{"compound": "L12 Ni3Sn", "space_group": "#221", "method": "vdW-DF-cx", "remark": "without LO-TO splitting", "highest zone-center phonon [cm⁻¹]": 262}
{"compound": "AlB5P5As", "space_group": "#6", "method": "PBEsol", "lowest optical phonon at the zone centre (negative if imaginary) [cm⁻¹]": 48.70}
{"compound": "Sc3Co2Ga", "space_group": "#123", "system": "-3.6% uniaxial strain along [001]", "method": "HSE06", "volume [Å³ per atom]": 17.1}
{"compound": "CaZn2GaAl", "space_group": "#44", "method": "PBEsol", "lowest optical phonon at the zone centre (negative if imaginary) [cm⁻¹]": 103.3, "electron-phonon coupling constant λ": 0.382, "electrons' mean free path at 300 K [nm]": 10.73}
{"compound": "Ti3S5Se", "space_group": "R3", "method": "r2SCAN+D3(BJ)", "lowest optical phonon at the zone centre (negative if imaginary) [cm⁻¹]": 99.07}
{"compound": "Ga4CO4", "space_group": "#36", "method": "vdW-DF2", "formation energy [eV per atom]": -1.46}
{"compound": "AlBN2", "space_group": "#115", "system": "at 2.5 GPa", "method": "LDA", "volume [Å³ per atom]": 7.8}
{"compound": "Mg6Ga2N", "space_group": "Fm-3m", "method": "r2SCAN", "density of states within about 0.2 eV of the Fermi level [states/eV per atom]": 0.409}
{"compound": "CsGeO6I", "space_group": "P312", "method": "PBEsol+D3(BJ)", "elastic constant C33 [GPa]": 67.69, "elastic constant C44 [GPa]": 15.64, "Poisson's ratio (Hill average)": 0.297, "longitudinal speed of sound in a polycrystal [km/s]": 4.555, "transverse speed of sound in a polycrystal [km/s]": 2.447, "elastic Debye temperature [K]": 320.4}
{"compound": "Ba3LaO4", "space_group": "#12", "system": "-3% biaxial strain in the (001) plane", "method": "r2SCAN", "volume [Å³ per atom]": 19.2}
{"compound": "Nb4AsP3", "space_group": "#5", "system": "+1.5% biaxial strain in the (001) plane", "method": "PBEsol", "remark": "without LO-TO splitting", "highest zone-center phonon [cm⁻¹]": 390}
{"compound": "Cs3Au3P2", "space_group": "#166", "system": "+0.75% uniaxial strain along [11-20]", "method": "r2SCAN", "calculated smallest direct gap [eV]": 1.518}
{"compound": "MgZnO2", "space_group": "#59", "system": "+3% biaxial strain in the (100) plane", "method": "PBEsol", "remark": "without LO-TO splitting", "highest zone-center phonon [cm⁻¹]": 511}
{"compound": "half-Heusler NbIrGe", "space_group": "F-43m", "method": "HSE12s", "calculated band gap [eV]": 1.36}
{"compound": "YZn3Ru2", "space_group": "Cmmm", "method": "HSE06", "volume [Å³ per atom]": 16.6}
{"compound": "In2Al2N3Sb", "space_group": "#8", "method": "PBEsol", "remark": "without LO-TO splitting", "highest zone-center phonon [cm⁻¹]": 685}